We ran r²SCAN on HoCoSi2 [Cmcm] (remark: 4f levels left out) and found that its computed Eg is 0.00 eV.
We ran HSE on NaCaNpCl6 [P-31c] and found that its computed Eg is 3.94 eV.
We ran HSE on C4H20B20Te4 [P-1] and found that its computed Eg is 3.12 eV.
When C10H10BaO8S2 [C2/c] is calculated with r2SCAN+rVV10, the computed Eg is 3.10 eV.
We ran HSE on Tl(NO3)3·3H2O [R-3] and found that its computed Eg is 4.16 eV.
We ran HSE on Ba2GeSe4 [Ama2] and found that its computed Eg is 2.74 eV.
We ran r²SCAN on Zr5Sb3As [P63/mcm] and found that its computed Eg is 0.00 eV.
When BiAs2S4 [P1] is calculated with HSE, the computed Eg is 1.84 eV.
When Y6AmO12 [R-3] is calculated with HSE, the computed Eg is 1.91 eV.
We ran HSE on Ca5Sb2Te2 [Cmce] and found that its computed Eg is 1.25 eV.
We ran HSE on LaB12H12 [P31c] and found that its computed Eg is 0.51 eV.
When Ac3Cu2GaO9 [P-3m1] is calculated with HSE, the computed Eg is 1.63 eV.